Calculations on cubic NbAgCo4 in F-43m with LDA (VWN) yield an electronic DOS in a window of about ±0.2 eV centered on the Fermi energy of 1.467 states/eV per atom, a near-EF spin polarization of -54.02 % and a largest on-site spin moment of 0.744 μB.

Calculations on rhombohedral NaZr2BiTe2 in R-3m with AM05+SOC yield an electronic DOS in a window of about ±0.2 eV centered on the Fermi energy of 0.425 states/eV per atom.

With sX-LDA, we obtain for trigonal SnPb3CGe3 in P3m1 an electronic DOS in a window of about ±0.2 eV centered on the Fermi energy of 0.196 states/eV per atom.

Calculations on tetragonal YGaSi2 in P4/mmm with r2SCAN yield an electronic DOS in a window of about ±0.2 eV centered on the Fermi energy of 0.360 states/eV per atom, an unscreened plasma energy averaged over polarisation directions of 7.612 eV, an ab-plane unscreened plasma frequency of 7.614 eV, a Drude plasma frequency for light polarized along c of 7.610 eV, a ρ0λ averaged over transport directions of 9.401 10⁻¹⁶ Ω m² and a resistivity–mean free path product in the basal plane of 9.434 10⁻¹⁶ Ω m².

With BEEF-vdW, we obtain for rhombohedral Pb2Si3 in R-3m (lattice fixed to that of Sn2Si3) an electronic DOS in a window of about ±0.2 eV centered on the Fermi energy of 0.081 states/eV per atom.

With HSE03, we obtain for GdGaAl3 in I4mm an electronic DOS in a window of about ±0.2 eV centered on the Fermi energy of 0.434 states/eV per atom, a near-EF spin polarization of 2.80 % and a largest on-site spin moment of 7.185 μB.

Calculations on trigonal HfZrSe3Te in P3m1 (-1.5% [1-100] uniaxial strain) with HSE06+D3(BJ) yield an electronic DOS in a window of about ±0.2 eV centered on the Fermi energy of 0.130 states/eV per atom, an energy relative to the unstrained structure of 1.897 meV atom⁻¹ and a uniaxial stress (+ tensile, − compressive) of -1.675 GPa.

With r2SCAN, we obtain for orthorhombic NiPtCuAl in Pmmm (lattice fixed to that of AgPtCuAl) an electronic DOS in a window of about ±0.2 eV centered on the Fermi energy of 0.295 states/eV per atom, a mean Fermi velocity ⟨vF⟩ of 4.359 10⁵ m/s and a largest on-site spin moment of 0.000 μB.

Calculations on monoclinic InAl3N2As2 in Cm with PBEsol yield an electronic DOS in a window of about ±0.2 eV centered on the Fermi energy of 0.138 states/eV per atom.

With r2SCAN, we obtain for cubic Laves phase TiCo2 (biaxially strained by +3% in the (110) plane) an electronic DOS in a window of about ±0.2 eV centered on the Fermi energy of 1.423 states/eV per atom, an energy relative to the unstrained structure of 26.59 meV atom⁻¹ and a half-trace of the in-plane stress tensor (compression negative) of 11.19 GPa.

With r2SCAN, we obtain for cubic TiRh3 in Pm-3m (uniaxially strained by +3% along [001], zero transverse strain) an electronic DOS in a window of about ±0.2 eV centered on the Fermi energy of 0.903 states/eV per atom, a mean Fermi velocity ⟨vF⟩ of 4.123 10⁵ m/s, an energy relative to the unstrained structure of 14.11 meV atom⁻¹ and a uniaxial stress (+ tensile, − compressive) of 10.45 GPa.

With OFR2, we obtain for tetragonal MoAu3Zn2 in P4/mmm (lattice fixed to that of MoRh3Zn2) an electronic DOS in a window of about ±0.2 eV centered on the Fermi energy of 0.412 states/eV per atom.

With WC, we obtain for CsAgAsCl6 in C2 (remark: doubtful: the average over energy may be far from the value at the Fermi level itself, and can even change the other way) an electronic DOS in a window of about ±0.2 eV centered on the Fermi energy of 0.578 states/eV per atom.

With WC, we obtain for Li4Pd4Ge in I4/mmm an electronic DOS in a window of about ±0.2 eV centered on the Fermi energy of 0.451 states/eV per atom.

Calculations on PdAg8 in I4/mmm with r2SCAN-L yield an electronic DOS in a window of about ±0.2 eV centered on the Fermi energy of 0.257 states/eV per atom.

Calculations on tetragonal TiPtHg in P4/nmm (strained +2.4% in shear between [100] and [001]) with r2SCAN yield an electronic DOS in a window of about ±0.2 eV centered on the Fermi energy of 0.787 states/eV per atom, an energy relative to the unstrained structure of 0.982 meV atom⁻¹ and a τ of 0.778 GPa.